Calculated properties

V_O defect in the interface region of a-Y2O3 on a-SiO2, 2.7 Å inside amorphous Y2O3 from interface 1, site with 4 bonds to Y, EF set at EV of amorphous Y2O3, exchange with O2 molecules | HISS (remark: one site in one model; not converged with the cell's size; not checked against measurements) | defect formation energy in charge state -2 17.33 eV
Sc/Mo co-substituted Pca2₁ Hf0.5Zr0.5O2 (Sc on 12.5% of cation sites, Mo on 6.25% of cation sites), 0 GPa, Hf13Zr13Sc4Mo2O64 quasirandom supercell, single configuration | r²SCAN+rVV10 (remark: not checked against measurements) | polycrystalline bulk modulus in the Hill approximation 188 GPa | GH 102 GPa
A-type lanthana, Ge_La-O_i, charge +2, spin 1/2, about C1 symmetry, nucleus: O with 4 La at 2.35 to 2.41 Å and 1 O at 2.57 Å, 2.57 Å from the atom with the most spin | HSE06 | smallest-magnitude principal value of the ¹⁷O hyperfine tensor -0.35 MHz | principal component of A(¹⁷O) with the second-largest magnitude -0.43 MHz | oxygen-17 hyperfine interaction tensor eigenvalue farthest from zero -21.6 MHz | core-polarisation term of the isotropic ¹⁷O HFCC 5.84 MHz
the aqueous oxidation of the Si-Si bond of SiH(SiH3)F-SiH3 (a cluster model of silicon) by H2O2 with HF, 3 further explicit waters, etchant at 1 mol/L, its parts already together, multistep oxidation | ωB97M-V/SMD//B3LYP-D4 (remark: this method missed its lab check; a structure keeps a stray imaginary mode) | complexation free energy at 25 °C (reactant complex minus separated reactants) 19.3 kJ mol⁻¹